crystal & space group & case & theory & remark & result \\
\hline
beta-N4Si3 & P63/m, hexagonal & O–vacancy defect pair (O_N–V_N), charge +1, spin 1/2, on the N site with 3 Si at a mean 1.73 Å and the N site with 3 Si at a mean 1.74 Å, about Cs symmetry, nucleus: N with 3 Si at 1.75 to 1.77 Å, 3.89 Å from the atom with the most spin & HSE06 & this charge is never the stable one & isotropic hyperfine parameter A_iso of ¹⁴N 2.73 MHz; b(¹⁴N) in A∥ = a + 2b 0.30 MHz; ¹⁴N nuclear quadrupole coupling constant -2.55 MHz; asymmetry of the EFG tensor 0.29; ∫(ρ↑ − ρ↓) dV over the atom's Voronoi cell 0.003 electrons; s-orbital spin population in the atom's PAW sphere 0.001 electrons \\
wurtzite AlN & P63mc, hexagonal & Si-for-Al substitution, charge 0, spin 1/2, about Cs symmetry, nucleus: N with 1 Si at 1.81 Å and 3 Al at 1.90 to 1.92 Å, 1.81 Å from the atom with the most spin & DD-PBE0 on HSE06 geometries & this charge is never the stable one & isotropic hyperfine parameter A_iso of ¹⁴N 37.2 MHz; b(¹⁴N) in A∥ = a + 2b 1.31 MHz; ¹⁴N nuclear quadrupole coupling constant 1.01 MHz; ∫(ρ↑ − ρ↓) dV over the atom's Voronoi cell 0.056 electrons \\
wurtzite GaN & - & F–vacancy defect pair (F_N–V_Ga), charge +1, spin 1, about Cs symmetry, nucleus: N with 3 Ga at 1.87 to 1.88 Å, 3.41 Å from the atom with the most spin & r2SCAN on HSE06 geometries & the ground state is unsure; in a test radical the isotropic part was over 25% off the all-electron value & isotropic hyperfine parameter A_iso of ¹⁴N 14.5 MHz; b(¹⁴N) in A∥ = a + 2b 4.94 MHz \\
sinoite (N2OSi2) & - & C–vacancy defect pair (C_N–V_N), charge -1, spin 1/2, about C1 symmetry, nucleus: N with 3 Si at 1.70 to 1.77 Å, 4.47 Å from the atom with the most spin & HSE06 & - & isotropic hyperfine parameter A_iso of ¹⁴N 17.7 MHz; b(¹⁴N) in A∥ = a + 2b 2.80 MHz; ¹⁴N nuclear quadrupole coupling constant -2.12 MHz; asymmetry of the EFG tensor 0.11; ∫(ρ↑ − ρ↓) dV over the atom's Voronoi cell 0.056 electrons; s-orbital spin population in the atom's PAW sphere 0.006 electrons \\